Crystal, Case, Functional, Remark, Result
aqueous cleavage of the Ge-O bond of Ge(GeH3)3-OH (a cluster model of germanium) by water, associative reaction in pure water with 3 more waters included explicitly, LC-ωPBE-D3(BJ)/SMD//B3LYP-D4, this method missed its lab check, "ΔG(separated reactants → reactant complex) at 25 °C 10.4 kJ mol⁻¹; ΔG(INT) vs. separated reactants (adduct, 25 °C) 108.3 kJ mol⁻¹; relative Gibbs energy of the post-reaction complex (25 °C, separated reactants as zero) 12.0 kJ mol⁻¹"
"SiH(GeH3)2-GeH3 + ClO⁻ reaction in aqueous solution (Si–Ge bond oxidation, SiGe cluster model)", "3 additional explicit water molecules, 1 M etchant, stepwise oxidation", PBE0-D3(BJ)/SMD//B3LYP-D4, this method missed its lab check, "ΔG(separated reactants → reactant complex) at 25 °C 28.7 kJ mol⁻¹; Gibbs free energy of the first transition state (Si-O bond formation) relative to the separated reactants at 25 °C 51.1 kJ mol⁻¹; ΔG(INT) vs. separated reactants (adduct, 25 °C) 47.6 kJ mol⁻¹; second-transition-state Gibbs free energy relative to the reactant asymptote, Ge-O forms, Si-Ge breaks and O-Cl breaks, 25 °C 58.1 kJ mol⁻¹; relative Gibbs energy of the post-reaction complex (25 °C, separated reactants as zero) -345.5 kJ mol⁻¹"
Si–Ge bond oxidation in Si(GeH3)(SiH3)(OH)-GeH3 (SiGe cluster model) by aqueous H2O2, "3 additional explicit water molecules, 1 M etchant, stepwise oxidation", LC-ωPBE-D3(BJ)/SMD//B3LYP-D4, this method missed its lab check, "ΔG(separated reactants → reactant complex) at 25 °C 18.4 kJ mol⁻¹; ΔG(INT) vs. separated reactants (adduct, 25 °C) 84.9 kJ mol⁻¹; Gibbs energy of the second transition state relative to the separated reactants, Ge-O forms, Si-Ge breaks, O-O breaks and 4 H transfers, 25 °C 108.9 kJ mol⁻¹; relative Gibbs energy of the post-reaction complex (25 °C, separated reactants as zero) -423.4 kJ mol⁻¹"
H3O⁺-assisted cleavage of the Ga–N bond by HF in water for the GaCl2(H2O)-NHGa(OH)2(H2O) cluster model of GaN, "pathway with the new ligand coordinating to the metal first, 3 additional explicit waters, preformed etchant complex at 1 mol/L", ωB97M-V/SMD//B3LYP-D4, "this method missed its lab check; includes the metal's uptake of water; the metal may hold too few waters; forms with a further bridge, which can be much lower, were left out", "ΔG(separated reactants → reactant complex) at 25 °C -43.7 kJ mol⁻¹; Gibbs free energy of the first transition state (Ga-F bond formation) relative to the separated reactants at 25 °C -31.9 kJ mol⁻¹; intermediate free energy referenced to the free reactants (bond not yet broken, entering group other than water bonded to the metal, 25 °C) -47.9 kJ mol⁻¹; G_rel(TS2) at 25 °C (Ga–N bond rupture, isolated reactants = 0) 15.7 kJ mol⁻¹; relative Gibbs energy of the post-reaction complex (25 °C, separated reactants as zero) -75.0 kJ mol⁻¹"
wet-chemical scission of the organosilicate low-k model compound Si(CH3)2(OH)–OSiH3 at its Si–O bond by OH⁻ plus N(CH3)4⁺ in aqueous medium, "3 additional explicit water molecules, 1 M preassociated etchant, associative pathway", ωB97M-V/SMD//B3LYP-D4, this method missed its lab check, "ΔG(separated reactants → reactant complex) at 25 °C -10.1 kJ mol⁻¹; Gibbs free energy of the first transition state (Si-O bond formation) relative to the separated reactants at 25 °C 51.9 kJ mol⁻¹; ΔG(INT) vs. separated reactants (adduct, 25 °C) 41.5 kJ mol⁻¹; G_rel(TS2) at 25 °C (Si–O bond rupture, isolated reactants = 0) 48.4 kJ mol⁻¹; relative Gibbs energy of the post-reaction complex (25 °C, separated reactants as zero) -10.3 kJ mol⁻¹"
"aqueous cleavage of the Si-H bond of Si-H at a corner of a ten-atom cage cut from silicon and capped with H, as on a (111) face (a cluster model of silicon) by water (helped by NH3)", "extra explicit waters: 3, etchant: 1 M, mechanism: associative", LC-ωPBE-D3(BJ)/SMD//B3LYP-D4, this method missed its lab check, "ΔG(separated reactants → reactant complex) at 25 °C 26.9 kJ mol⁻¹; ΔG‡(TS1) vs. separated reactants (Si–O formation + H transfer, 25 °C) 84.9 kJ mol⁻¹; relative Gibbs energy of intermediate 1 (adduct, 25 °C, separated reactants = 0) 77.1 kJ mol⁻¹; G_rel(TS2) at 25 °C (Si–H bond rupture, isolated reactants = 0) 115.2 kJ mol⁻¹; free energy of intermediate 2, with the bond cleaved and a new group on the centre, relative to the isolated reactants at 25 °C 97.2 kJ mol⁻¹; relative Gibbs energy of the post-reaction complex (25 °C, separated reactants as zero) -19.1 kJ mol⁻¹"
H2O2 oxidation of the Si–H bond in Si(OSiH3)2(SiH3)-H in water in the presence of NH3 (cluster model of native oxide on Si), "1 mol dm⁻³ preassociated etchant, 3 further water molecules treated explicitly, oxidation in more than one elementary step", ωB97M-V/C-PCM//B3LYP-D4, this method missed its lab check, "ΔG(separated reactants → reactant complex) at 25 °C 41.4 kJ mol⁻¹; ΔG‡(TS1) vs. separated reactants (Si–O formation + H transfer, 25 °C) 46.6 kJ mol⁻¹; ΔG(INT) vs. separated reactants (adduct, 25 °C) 29.7 kJ mol⁻¹; relative Gibbs energy of the post-reaction complex (25 °C, separated reactants as zero) -429.7 kJ mol⁻¹"
wet-chemical Ge-Si bond oxidation in SiGe (Ge(OH)3-SiH3 cluster) by aqueous H2O2 containing NH3, "1 mol dm⁻³ preassociated etchant, 3 further water molecules treated explicitly, oxidation in more than one elementary step", ωB97M-V/SMD//B3LYP-D4, this method missed its lab check, "ΔG(separated reactants → reactant complex) at 25 °C 18.5 kJ mol⁻¹; Gibbs free energy of the first transition state (Si-O bond formation) relative to the separated reactants at 25 °C 41.4 kJ mol⁻¹; Gibbs energy at 25 °C of intermediate 1 (bond not yet cleaved) with respect to the infinitely separated reactants 26.2 kJ mol⁻¹; free-energy change at 25 °C from the separated reactants to the second intermediate (in which the bond is broken and the site left vacant) -28.4 kJ mol⁻¹; Gibbs energy of the third transition state relative to the separated reactants (Ge-O forms, O-O breaks and 2 H transfers, 25 °C) 36.2 kJ/mol; relative Gibbs energy of the post-reaction complex (25 °C, separated reactants as zero) -439.4 kJ mol⁻¹"